Formula	Symmetry	Functional	Result
orthorhombic YBi$_2$RuO$_8$	Cmmm	DFT-r2SCAN	number of 4d electrons per yttrium atom in filled states 1.1; normalized first moment of the occupied Y 4d projected density of states about E$_F$ -3.99 eV; number of 6s electrons per bismuth atom in filled states 1.4; normalized first moment of the occupied Bi 6s projected density of states about E$_F$ -9.24 eV; number of 6p electrons per bismuth atom in filled states 1.1; normalized first moment of the occupied Bi 6p projected density of states about E$_F$ -5.23 eV
orthorhombic KBr·H$_2$O	Pmma	r²SCAN+rVV10	number of 3p electrons per potassium atom in filled states 6.0; band center ε_3p − E$_{VBM}$ of occupied K states -11.20 eV; number of 2p electrons per oxygen atom in filled states 5.1; band center ε_2p − E$_{VBM}$ of occupied O states -3.55 eV; number of 1s electrons per hydrogen atom in filled states 0.4; band center ε_1s − E$_{VBM}$ of occupied H states -6.37 eV